Computed values

ReTe<sub>2</sub> in F-43m, no. 216 was studied in r²SCAN+rVV10, where its net spin moment equals 0.00 Bohr magnetons per atom.

TaBi<sub>2</sub>LaO<sub>7</sub> in Imma, no. 74 was studied in r²SCAN, where its net spin moment equals 0.00 Bohr magnetons per atom.

Cs<sub>2</sub>TeS<sub>2</sub> in Imm2, no. 44 was studied in r²SCAN+rVV10, where its net spin moment equals 0.00 Bohr magnetons per atom.

Within r²SCAN, L21 InTiPd<sub>2</sub> is found to have a net spin moment of 0.00 Bohr magnetons per atom.

Ni<sub>2</sub>YSrP<sub>2</sub> in P6<sub>3</sub>/mmc, no. 194 was studied in r²SCAN, where its net spin moment equals 0.00 Bohr magnetons per atom.

CoRu2Ga3Ge2 in P-1 was studied in PBE, where its net spin moment equals 0.00 Bohr magnetons per atom.

ZrMoTe4 in P2/m was studied in r²SCAN+rVV10, where its net spin moment equals 0.00 Bohr magnetons per atom.

Within r²SCAN+rVV10, YCaN<sub>2</sub>H in R3m, no. 160 is found to have a net spin moment of 0.00 Bohr magnetons per atom.

Within r²SCAN, Sn<sub>3</sub>Sr<sub>5</sub>TeBr<sub>14</sub> in Imm2, no. 44 is found to have a net spin moment of 0.00 Bohr magnetons per atom.

YH2Br in R-3m was studied in r²SCAN+rVV10, where its net spin moment equals 0.00 Bohr magnetons per atom.

Within r²SCAN, Ga<sub>2</sub>Mg in P-62m, no. 189 is found to have a net spin moment of 0.00 Bohr magnetons per atom.

thiospinel V<sub>2</sub>CuS<sub>4</sub> was studied in r²SCAN, where its net spin moment equals 0.43 Bohr magnetons per atom.

Be<sub>2</sub>LaCaSi<sub>2</sub> in P-3m1, no. 164 was studied in PBEsol, where its net spin moment equals 0.00 Bohr magnetons per atom.

Within HSE06+D3, Hf<sub>2</sub>CuSe<sub>4</sub>Br in P-3m1, no. 164 is found to have a net spin moment of 0.00 Bohr magnetons per atom.

InBaRbAs<sub>2</sub> in Ima2, no. 46 was studied in HSE06, where its net spin moment equals 0.00 Bohr magnetons per atom.

CaNa<sub>2</sub>O in P4/nmm, no. 129 was studied in r²SCAN, where its net spin moment equals 0.00 Bohr magnetons per atom.

CoBaLiH<sub>6</sub> in R3m, no. 160 was studied in r²SCAN, where its net spin moment equals 0.00 Bohr magnetons per atom.

ZrCs<sub>2</sub>H<sub>4</sub>F<sub>2</sub> in I4/mmm, no. 139 was studied in r²SCAN+rVV10, where its net spin moment equals 0.00 Bohr magnetons per atom.

Within r²SCAN, LaSbS in Imm2, no. 44 is found to have a net spin moment of 0.00 Bohr magnetons per atom.

CaHg2Pt3O6 in P-3m1 was studied in r²SCAN+rVV10, where its net spin moment equals 0.00 Bohr magnetons per atom.

Within r²SCAN+rVV10, Te<sub>3</sub>O<sub>7</sub> in P-1, no. 2 is found to have a net spin moment of 0.00 Bohr magnetons per atom.

Within r²SCAN, Au2Hg in Cmcm is found to have a net spin moment of 0.00 Bohr magnetons per atom.

Within r²SCAN+rVV10, Zn<sub>2</sub>SrGe<sub>2</sub> in I4/mmm, no. 139 is found to have a net spin moment of 0.00 Bohr magnetons per atom.

NiMn<sub>3</sub>Ti<sub>2</sub>C in P4/mmm, no. 123 was studied in r²SCAN, where its net spin moment equals 0.71 Bohr magnetons per atom.

Within r²SCAN, YNi2Sb2 in P4/nmm is found to have a net spin moment of 0.00 Bohr magnetons per atom.

Within r²SCAN, LiMg2TcN4 in Pc is found to have a net spin moment of 0.00 Bohr magnetons per atom.

Within r²SCAN, Zr<sub>5</sub>Ge<sub>3</sub>B in C2/m, no. 12 is found to have a net spin moment of 0.00 Bohr magnetons per atom.

Within r²SCAN, In<sub>2</sub>Ba<sub>3</sub>N<sub>4</sub> in Pnna, no. 52 is found to have a net spin moment of 0.00 Bohr magnetons per atom.

Within PBEsol, Li2BaPt3P3 in P-6m2 is found to have a net spin moment of 0.00 Bohr magnetons per atom.

Within r²SCAN, LiLu2O2N in P-3m1 is found to have a net spin moment of 0.00 Bohr magnetons per atom.

Within r²SCAN+rVV10, Rb2Pd3Se4 in Fmmm is found to have a net spin moment of 0.00 Bohr magnetons per atom.

Within r²SCAN, BePdAs in P4/nmm, no. 129 is found to have a net spin moment of 0.00 Bohr magnetons per atom.